DFT results

Within r2SCAN meta-GGA, Ti4NbN5 [I4/m] is found to have a heat of formation of -1.78 eV per atom.

Within HSE06 hybrid DFT, Ti2PoO6 [C2] is found to have a heat of formation of -2.44 eV per atom.

Within r2SCAN meta-GGA, BaReIrB2 [I-4m2] is found to have a heat of formation of -0.34 eV per atom.

CuHgCd2AlTe5 [P1] was studied in r2SCAN+rVV10, where its heat of formation equals -0.39 eV per atom.

SrLaC4 [C2/m] was studied in r2SCAN meta-GGA, where its heat of formation equals -0.21 eV per atom.

In experiments on Mg3Al2Si3O12 (Ia-3d), the formation enthalpy is -6285 kJ/mol (pyrope, 298.15 K). Within r2SCAN meta-GGA, Mg3Al2Si3O12 [Ia-3d] is found to have a heat of formation of -3.11 eV per atom.

YCuZnAs2 [P3m1] was studied in r2SCAN meta-GGA, where its heat of formation equals -0.81 eV per atom.

Within DFT (PBEsol), CaAl2SiS6 [Cmce] is found to have a heat of formation of -1.18 eV per atom.

Within DFT (PBEsol), TaNi2B2 [I4/mmm] is found to have a heat of formation of -0.59 eV per atom.

Within r2SCAN+rVV10, Pt3AuIn7Sn [R3m] is found to have a heat of formation of -0.51 eV per atom.

nickel dioxide [Pbcn] was studied in r2SCAN+U+rVV10, where its heat of formation equals -0.60 eV per atom.

LiTi2Te4 [P-3m1] was studied in r2SCAN+rVV10, where its heat of formation equals -0.91 eV per atom.

Fe2F7 [Imma] was studied in r2SCAN+U, where its heat of formation equals -2.32 eV per atom.

In experiments on CdSiP2 (I-42d), the formation enthalpy is -0.2819 eV/atom. Within r2SCAN meta-GGA, CdSiP2 [Pna21] is found to have a heat of formation of -0.29 eV per atom.

Experiment gives BeS (sphalerite, F-43m) a formation enthalpy of -1.22 eV/atom (powder). Within HSE06 hybrid DFT, wurtzite BeS [P63mc] is found to have a heat of formation of -1.19 eV per atom.

Within r2SCAN+D4, Mo4P3Te2 [R-3m] is found to have a heat of formation of -0.45 eV per atom.

Ba2C6F3 [P-3m1] was studied in r2SCAN meta-GGA, where its heat of formation equals -1.75 eV per atom.

HfZrO [P31m] was studied in r2SCAN meta-GGA, where its heat of formation equals -1.94 eV per atom.

Within r2SCAN+U, TlCuO [I4/m] is found to have a heat of formation of -0.63 eV per atom.

Within PBE0, Lu4Hf3O12 [P-1] is found to have a heat of formation of -3.69 eV per atom.

Li3Ti4Pt4In3Sn [R3m] was studied in r2SCAN+rVV10, where its heat of formation equals -0.77 eV per atom.

Within r2SCAN meta-GGA, SrLa2Be2P4ON10 [P4bm] is found to have a heat of formation of -1.36 eV per atom.

CaMo2O4 [Pnma] was studied in r2SCAN+U, where its heat of formation equals -2.39 eV per atom.

BeWN2 [P6_3mc] was studied in r2SCAN meta-GGA, where its heat of formation equals -0.91 eV per atom.